DFT results

With TPSS, we obtain for ScNbMo2Fe2 (Imm2) (-0.5% uniaxial strain along [010]) a calculated band gap E$_{g}$ of 0.00 eV.